Simulation summary

Crystal & System & Functional & Remark & Change in adsorption energy from the clean surface (positive if weaker) [eV] \\
\hline
SiCl adsorbed on Si-terminated Mo3Si(110) precovered with 14.8 F per nm² & 1.35 nm² cell & RPBE//rev-vdW-DF2 & the same calculation in rev-vdW-DF2 missed its lab check on clean surfaces; the surface itself rearranges; the layer rearranges into a higher form than its reference, and a lower one may exist; the layer has a lower arrangement that the search missed; may include a further rebuilding of the surface; the clean surface was searched harder than the layer & 1.07 \\
1,3-CHD* on Mo(110) precovered with 2.9 (CH$_{3}$)$_{3}$CN nm⁻² & 1.75 nm² cell, chd: 1,3-cyclohexadiene & rev-vdW-DF2 & this method missed its lab check on clean surfaces; the clean surface's cell may differ in width & 1.28 \\